| formula | system | theory | remark | adsorption energy difference from the bare surface (positive if weaker) [eV] |
|---|---|---|---|---|
| HCOOH adsorbed on Mo(321) precovered with 1.2 C6H6 per nm² | 1.67 nm² cell | r²SCAN+rVV10//rev-vdW-DF2 | the same calculation in rev-vdW-DF2 missed its lab check on clean surfaces; the clean surface's cell may differ in width | -0.05 |
| HI on Ru(0001) with 9.8 preadsorbed CO per nm² | 1.02 nm² cell | RPBE//rev-vdW-DF2 | the same calculation in rev-vdW-DF2 missed its lab check on clean surfaces; an adsorbed state may be short-lived | 0.72 |
| H2 adsorbed on the Ir(211) surface precovered with 14.6 × 10^14 F atoms/cm² | 1.09 nm² cell | optB88-vdW//rev-vdW-DF2 | the same calculation in rev-vdW-DF2 missed its lab check on clean surfaces; an adsorbed state may be short-lived; it may split as it lands; the layer has a lower arrangement that the search missed | -0.02 |
| RhH(CO)4 adsorbed on the Rh(111) surface precovered with 9.9 × 10^14 H atoms/cm² | 1.01 nm² cell | optB88-vdW//rev-vdW-DF2 | the same calculation in rev-vdW-DF2 missed its lab check on clean surfaces; an adsorbed state may be short-lived; it may split as it lands; a bond is so stretched that an adsorbate may be little more than its pieces | 0.27 |